Calculated properties

Formula, Symmetry, Method, Result
ThPaN3, Pnma, r²SCAN, average Th Bader charge 2.46 e; average Pa Bader charge 2.57 e; average N Bader charge -1.67 e
Au1 Ni4 Yb1, F-43m, r²SCAN, average Yb Bader charge 1.50 e; average Ni Bader charge -0.21 e; average Au Bader charge -0.68 e
C₄H₇CdIN₂OS₂, P2₁/c, r²SCAN+rVV10, average Cd Bader charge 1.06 e; average C Bader charge 0.51 e; average O Bader charge -1.15 e; average N Bader charge -1.34 e; average H Bader charge 0.17 e; average S Bader charge 0.04 e
La3Ga5GeO14, P321, r²SCAN, average La Bader charge 2.24 e; average Ga Bader charge 1.92 e; average Ge Bader charge 2.53 e; average O Bader charge -1.35 e
C₁₀H₅BrF₆O₃S, P-1, r²SCAN+rVV10, average C Bader charge 0.42 e; average H Bader charge 0.09 e; average O Bader charge -1.30 e; average S Bader charge 3.27 e; average Br Bader charge -0.06 e; average F Bader charge -0.67 e
Cs3RbZn2Cl8, P-3m1, r²SCAN+rVV10, average Cs Bader charge 0.89 e; average Rb Bader charge 0.84 e; average Zn Bader charge 1.17 e; average Cl Bader charge -0.73 e
Au1 Zn6 Zr2, P-3m1, r²SCAN, average Zr Bader charge 1.40 e; average Au Bader charge -1.19 e; average Zn Bader charge -0.27 e
O7 Sm2 Tc2, Fd-3m, r²SCAN, average Sm Bader charge 2.22 e; average Tc Bader charge 2.14 e; average O Bader charge -1.25 e
Ca1 Co1 F6 Na1, C2, r²SCAN+U, average Na Bader charge 0.91 e; average Ca Bader charge 1.71 e; average Co Bader charge 2.00 e; average F Bader charge -0.77 e
Bi1 La7 S5, Cmcm, r²SCAN+rVV10, average La Bader charge 1.39 e; average Bi Bader charge -1.77 e; average S Bader charge -1.59 e
Br2 Co1 F1 K1, P2₁/m, r²SCAN+U+rVV10, average K Bader charge 0.87 e; average Co Bader charge 1.23 e; average Br Bader charge -0.65 e; average F Bader charge -0.81 e
Al1 Ca1 Ga1, P-6m2, r²SCAN, average Ca Bader charge 1.36 e; average Ga Bader charge -2.01 e; average Al Bader charge 0.65 e
Na1 Pu1 Se1 Te1, R3m, r²SCAN+rVV10, average Na Bader charge 0.86 e; average Pu Bader charge 1.66 e; average Te Bader charge -1.21 e; average Se Bader charge -1.31 e
cotunnite (lead chloride), Pnma, r²SCAN+rVV10, average Pb Bader charge 1.37 e; average Cl Bader charge -0.68 e
Ca2MnAlO5, Ima2, r²SCAN+U, average Ca Bader charge 1.59 e; average Mn Bader charge 1.80 e; average Al Bader charge 2.55 e; average O Bader charge -1.51 e
NbV2Ga, P4/mmm, r²SCAN, average Nb Bader charge 0.03 e; average V Bader charge 0.46 e; average Ga Bader charge -0.95 e